- Al3 B1 N3 P1 (space group Amm2): HSE06 calculated E_gap 1.7 eV
- Zn3MoO6 (space group R3), +1% biaxial strain in the (0001) plane: RS-DDH calculated E_gap 3.5 eV
- palladium ditelluride (PdTe2) (space group Pnnm): HSE06 (remark: doubtful: it relaxed to a cell whose proportions differ from the given one's by over 8%) calculated E_gap 0.0 eV [expt.: PdTe2 (C6, P-3m1): band gap 0 eV (a metal, no gap)]
- Ag5 Sn1 (space group C2), -3% (100) biaxial strain: vdW-DF3-opt2 calculated E_gap 0.0 eV